formula, space group, system, theory, remark, result, measured
ZrTaCSi, R3m, at 6 GPa, PBE, -, "near-Fermi-level density of states (DOS, window half-width ≈ 0.2 eV) 0.626 states/eV per atom; avg. Fermi velocity vF 4.167 10⁵ m/s", -
YSc4GaN6, Cm, -, PET-OMat-S (machine-learned potential), without LO-TO splitting, top zone-centre optical mode 603 cm⁻¹, -
HfMoO5, Pm, biaxially strained by -1.5% in the (001) plane, PBEsol, -, a-axis length 3.853 Å; unit-cell parameter b 3.706 Å; length of lattice vector c 6.499 Å; crystal density 6.402 g/cm³; mean NN distance 1.874 Å; shortest O nearest-neighbour distance 1.760 Å, -
Cr3MnGaIn, P4mm, -, PBE, -, formation enthalpy 0.12 eV/atom, -
MnSi (manganese silicide), P6_3/mmc, NiAs-type input structure, PBEsol, doubtful, net magnetic moment μ 0.07 μB/atom, "MnSi (B20, P213): saturation moment per atom = 0.2 μB (spontaneous moment per Mn; helimagnetic in zero field)"
β-iron monoboride, Pnma, biaxially strained by -1% in the (001) plane, PBE, -, net magnetic moment μ 0.59 μB/atom, unstrained FeB (Pnma): saturation moment per atom = 0.56 μB (extrapolated to 0 K)
PbGe7, P3m1, at 4 GPa, PBEsol, -, change in cell volume -5.831 %, -
VW2NbS8, P3m1, biaxially strained by +0.75% in the (0001) plane, PBE+D3(BJ), -, lattice strain perpendicular to the (0001) planes -0.211 %, -